Compound  System  Theory  Remark  Result
F-terminated monoclinic HfO$_2$(001) (7.6 bridging F/nm²)  C atom (bonded to 3 H and C; C-C 1.54 Å) of intact adsorbed ZnEt2, surface concentration Γ = 0.95 nm⁻²  r2SCAN ΔSCF on r2SCAN+rVV10 geometries  not checked against measurements; one of several forms of this termination; the surface is metastable, as it has a lower form  core-level C 1s binding-energy shift (relative to C bonded to 3 H and C in gaseous ZnEt2) -0.47 eV; initial-state part of the C 1s shift (relative to C bonded to 3 H and C in gaseous ZnEt2) 0.62 eV; final-state (screening) part of the C 1s shift (relative to C bonded to 3 H and C in gaseous ZnEt2) -1.09 eV
AlN(10$\bar{1}$0) with one NH$_2$ adsorbed at each top-layer Al site and one H at each top-layer N site  C atom (bonded to 3 H and In; one of 3 alike) of intact adsorbed InMe3, surface concentration Γ = 1.08 nm⁻²  HSE06 ΔSCF on r2SCAN+rVV10 geometries  not checked against measurements  core-level C 1s binding-energy shift (relative to C bonded to 3 H and In in gaseous InMe3) -1.87 eV
bare Mo(110) surface  C atom (bonded to 3 H and C; one of 2 alike) of intact adsorbed SiMe3(NEt2), surface concentration Γ = 0.89 nm⁻²  r2SCAN ΔSCF on r2SCAN+rVV10 geometries  not checked against measurements; the hole is probably overscreened in this small cell; a charge-transfer final state, so the main line may lie higher  core-level C 1s binding-energy shift (relative to C bonded to 3 H and C in gaseous SiMe3(NEt2), after adding the adsorbate-free surface's work function) -0.01 eV
α-cristobalite SiO$_2$(101) surface with 2.4 OSi(CH3)3 and 2.4 OH groups per nm²  C atom (in a molecule with no bond to the surface; bonded to H, 2 C and Zr; one of 5 alike) of intact adsorbed ZrCp(NMe2)3, surface concentration Γ = 0.61 nm⁻²  HSE06 ΔSCF on r2SCAN+rVV10 geometries  not checked against measurements; one of several forms of this termination  core-level C 1s binding-energy shift (relative to C bonded to H, 2 C and Zr in gaseous ZrCp(NMe2)3) -0.72 eV
Si(100)-(2×1), with one H on each dimer atom  C atom (in C6H18N3Ti; bonded to 3 H and N; one of 6 alike) of the adsorbed product of the step Si-H* + Ti(NMe2)4 → Si-Ti(NMe2)3* + HNMe2, coverage 0.85 per nm²  r2SCAN ΔSCF on r2SCAN+rVV10 geometries  not checked against measurements; the product may have lower forms  core-level C 1s binding-energy shift (relative to C bonded to 3 H and N in gaseous Ti(NMe2)4, a mean over 8 such atoms) 0.11 eV; initial-state part of the C 1s shift (relative to C bonded to 3 H and N in gaseous Ti(NMe2)4, a mean over 8 such atoms) 1.13 eV; final-state (screening) part of the C 1s shift (relative to C bonded to 3 H and N in gaseous Ti(NMe2)4, a mean over 8 such atoms) -1.02 eV
bare Ru(0001) surface  C atom (bonded to 3 H and Si) of intact adsorbed SiMeCl3, surface concentration Γ = 0.99 nm⁻²  RPBE ΔSCF on r2SCAN+rVV10 geometries  not checked against measurements; at best metastable, as a reacted form is lower  core-level C 1s binding-energy shift (relative to C bonded to 3 H and Si in gaseous SiMeCl3, after adding the adsorbate-free surface's work function) -1.22 eV